[B2GP-PLYP-D3(BJ)//ωB97X-D3(BJ)] gaseous CoCp(C4H6)⁻, doublet, rearranged, anion of: (butadiene)(cyclopentadienyl)cobalt (remark: a ground state's spin is unsure; spin-contaminated): electronic energy difference E(quartet) − E(doublet) = 0.64 eV
[B2GP-PLYP-D3(BJ)//ωB97X-D3(BJ)] gaseous Ni(allyl)(hfac)⁻, doublet, anion of: (allyl)(hexafluoroacetylacetonato)nickel: electronic energy difference E(quartet) − E(doublet) = 0.89 eV